Calculated properties

## monoclinic Pb₃STeSe [C2/m]
MACE-MPA-0 (machine-learned potential) results
G_VRH: 20.22 GPa
isotropic Young's modulus in the Voigt–Reuss–Hill (VRH) scheme: 51.87 GPa
maximum zone-centre vibrational frequency of the computational cell: 215.9 1/cm
Pb₃STe₂–Pb₃SSe₂ mixing energy (P3̄m1 endmembers as reference): 13.49 meV/atom
Poisson's ratio νH in the Hill approximation: 0.282
polycrystalline P-wave velocity: 2.946 km s⁻¹